First-principles data

Calculations on Cu₃LaNi₄O₁₂ (space group Im-3) with r²SCAN+U yield a d ln μ/d ln V of the magnetic moment μ of 1.66 and a hydrostatic bulk modulus of 197 GPa.
Calculations on BeO (space group I4/m) with DFT-r2SCAN yield an O quadrupolar coupling constant CQ (absolute value) of 1.18 MHz and a highest O NQR frequency of 0.324 MHz.
With DFT-r2SCAN, we obtain for the 119Sn Mössbauer spectrum of Ba₂Ir₂Sn₃Zn (space group Cm) a mean isomer shift δ with respect to CaSnO₃ or SnO₂ of 1.83 mm/s.
Calculations on AlLu₂Si₂ (space group Immm) with DFT-r2SCAN yield an unscreened intraband plasma energy of 4.53 eV, an unscreened plasma energy (minimum over polarisation directions) of 3.33 eV, a lowest plasmon energy ħω_pl of 16.23 eV, an opaque-surface solar absorptance α_sol of 48 %, a T_lum (film thickness 10 nm) of 23 % and a width of the hyperbolic frequency range of 0.00 eV.
Calculations on Na3OsO4 (space group P2/c) with r²SCAN shifted to the HSE06 gap yield an energy at which direct absorption first reaches 1 per micrometre of 2.85 eV, a computed onset–gap separation (E_onset − E_gap) of 0.06 eV, an energy at which direct absorption first reaches 10 per micrometre of 2.89 eV, an optical absorption coefficient for vertical transitions at a wavelength of 589 nm of 0.00 per μm and an ideal solar conversion efficiency of a 0.5 micron thick PV cell without phonon-assisted absorption of 6.1 %.
Calculations on C8H9NO5S (space group P-1) with r²SCAN+rVV10 yield an elastic shear modulus of 6.4 GPa, an E-modulus of 16.7 GPa, a Poisson's ratio (μ) of 0.32, a density of 1.70 g/cc, a hydrostatic bulk modulus of 14.2 GPa and a universal anisotropy factor AU of 4.4.
With r²SCAN+rVV10, we obtain for Ag3Te2Cl2 (space group C2/m) a mean Bader charge on silver atoms of 0.43 e, a mean Bader charge on tellurium atoms of -0.03 e and a mean Bader charge on chlorine atoms of -0.62 e.
Calculations on CaPSb₂ (space group P4mm) with r²SCAN+rVV10 yield a wavelength of the reflectance dip of 620 nm and a reflectivity at the dip of 35 %.
With DFT-r2SCAN, we obtain for Ga₁₂Y₃Zn (space group P4/mmm) a mean Bader charge on yttrium atoms of 1.50 e, a mean Bader charge on zinc atoms of 0.10 e and a mean Bader charge on gallium atoms of -0.38 e.
With DFT-r2SCAN, we obtain for AgF₆PbRb₂ (space group Fm-3m) a PDOS(EF) of silver 4d orbitals per eV per atom of Ag of 0.46, a PDOS(EF) of lead 6s orbitals per eV per atom of Pb of 0.32, a PDOS(EF) of lead 6p orbitals per eV per atom of Pb of 0.014 and a PDOS(EF) of fluorine 2p orbitals per eV per atom of F of 0.11.
With DFT-r2SCAN, we obtain for AsCaPRu₂ (space group I4mm) an interband part of Im ε(ω) at a photon energy of 0.5 eV of 12, an interband part of Im ε(ω) at a photon energy of 0.75 eV of 15, an interband part of Im ε(ω) at a photon energy of 1 eV of 14, an interband part of Im ε(ω) at a photon energy of 1.25 eV of 16, an interband part of Im ε(ω) at a photon energy of 1.5 eV of 14 and an interband part of Im ε(ω) at a photon energy of 2 eV of 17.
With DFT-r2SCAN, we obtain for Cu₃In₃S₈Ta₂ (space group C2) a number of electrons in occupied 3p states per S atom of 4.6 and an occupied S 3p band centre relative to the VBM of -3.06 eV.